According to r2SCAN+rVV10 on rescaled PBEsol geometries, decohesion at a (0001) layer of tantalum atoms substituting for cobalt in Co [P6$_{3}$/mmc] (4.78 Ta atoms/nm² (1 per 4 primitive surface cells), charge-neutral supercell, cleaved between atomic layers 1.98 Å apart) (remark: not checked against measurements) has a change in work of separation per Ta solute atom vs. the undoped crystal, without surface relaxation of 0.10 eV, an ideal cleavage strength (rigid separation, estimated at the opening where the PBEsol stress peaks) of 35.7 GPa and an estimated change in peak cohesive stress (σ$_{max}$ − σ$_{max}$,pure)/σ$_{max}$,pure at the PBEsol peak-traction opening of -3.1 %.